Simulation summary

When the gas-phase dissociative ionization e⁻ + AlH(tBu) → Al(tBu)⁺ + H + 2 e⁻ is calculated with PBE0-D3(BJ)//ωB97X-D3(BJ) (remark: not checked against measurements), the reaction threshold energy from thermochemistry at 0 K is 8.86 eV.
We ran r2SCAN-D4//ωB97X-D3(BJ) on the gas-phase reaction e + Ca(OH) → OH⁺ + Ca + 2e (remark: not checked against measurements) and found that its reaction threshold energy from thermochemistry at 0 K is 17.37 eV.
When the gas-phase dissociative ionization e⁻ + SnMe2(CF3) → SnMe(CF3) + CH3⁺ + 2 e⁻ is calculated with B2GP-PLYP-D3(BJ)//ωB97X-D3(BJ) (remark: not checked against measurements), the reaction threshold energy from thermochemistry at 0 K is 11.29 eV.
When the gas-phase dissociative ionization e⁻ + HfEt(NMe2)2 → Hf(NMe2)2 + C2H5⁺ + 2 e⁻ is calculated with ωB97M-V//ωB97X-D3(BJ) (remark: not checked against measurements), the reaction threshold energy from thermochemistry at 0 K is 10.64 eV.
We ran ωB97M-V//ωB97X-D3(BJ) on the gas-phase ion-pair dissociation e⁻ + ZrCl3Br → ZrCl2Br⁺ + Cl⁻ + e⁻ (remark: not checked against measurements) and found that its reaction threshold energy from thermochemistry at 0 K is 9.10 eV.
We ran CCSD(T)//ωB97X-D3(BJ) on the gas-phase ion-pair formation e⁻ + SnMe3(SiH3) → SnMe3⁺ + SiH3⁻ + e⁻ (remark: not checked against measurements) and found that its reaction threshold energy from thermochemistry at 0 K is 7.87 eV.
We ran B2GP-PLYP-D3(BJ)//ωB97X-D3(BJ) on the gas-phase dissociative ionization e⁻ + Ru(EtCp)(dmpd) → Ru(EtCp)⁺ + dmpd + 2 e⁻ (dmpd: 2,4-dimethylpentadienyl) (remark: not checked against measurements; spin-contaminated) and found that its reaction threshold energy from thermochemistry at 0 K is 11.11 eV.
We ran r2SCAN-D4//ωB97X-D3(BJ) on the gas-phase ion-pair dissociation e⁻ + SiFClI → SiFCl⁺ + I⁻ + e⁻ (remark: not checked against measurements) and found that its reaction threshold energy from thermochemistry at 0 K is 8.44 eV.